AuBi, (110)-oriented film, approximately 10 Å thick, with Ag on the outermost Au sites; HSE06 hybrid DFT; density of states within about 0.2 eV of the Fermi level 0.495 states/eV per atom
Pb2ZrTiO6 [Cm]; GW (G0W0@r2SCAN); calculated widest gap near the Fermi level 3.847 eV; calculated gap between filled and empty levels 3.847 eV
monoclinic Pd₄Cu₃Sn₂ [C2/m]; HSE06 hybrid DFT; density of states within about 0.4 eV of the Fermi level 0.260 states/eV per atom
tetragonal Sc₃PdGa₂ [P4/mmm]; DFT (PBEsol); lowest optical phonon at the zone centre (negative if imaginary) 90.10 cm⁻¹
GaAlSe3, neutral Al-on-Ga antisite in a sheet, 30-atom cell; r2SCAN meta-GGA (remark: doubtful); electron affinity 4.40 eV
orthorhombic ordered In₀.₄Ga₀.₆As₀.₄Sb₀.₆ [Imm2], (100) surface, slab thickness = 4.3 Å; HSE06 hybrid DFT; ionization potential 5.07 eV
KInS [Cmcm], (001) surface, 9.0 Å film; TM; electron affinity 2.59 eV
Nb2PtRh5 [Fmm2], close pair; HSE06 hybrid DFT (remark: doubtful: the average over energy may be far from the value at the Fermi level itself, and can even change the other way); density of states within about 0.4 eV of the Fermi level 0.445 states/eV per atom
Y3Sc2In2N7 [Imm2], neutral O interstitial, 28-atom cell, from the pure elements; MACE-MPA-0+D3(BJ) (machine-learned potential); defect formation energy -0.22 eV
monoclinic Nb₃B₄ [C2/m], fluorine incorporated on the boron sublattice (F_B) (9-fold site), substitution level 1/20; DFT (PBEsol); substitution energy 1.06 eV
monoclinic Y₃Zn₄Al₇ [C2/m], gallium incorporated on the zinc sublattice (Ga_Zn) (9-fold site), substitution level 1/12; r2SCAN meta-GGA; substitution energy -0.14 eV
monoclinic RuAsSe [P2₁], (001) surface, slab thickness = 8.5 Å; DFT-LDA; calculated band gap 0.00 eV